NaCl-type PaAs by DFT-r2SCAN => ρλ product 25.1 10⁻¹⁶ Ω m², ρ × λ (best axis) 25.1 10⁻¹⁶ Ω m², ρ0λ along the worst transport axis 25.1 10⁻¹⁶ Ω m², transport spin polarization (negative if minority spins dominate) 0.00 %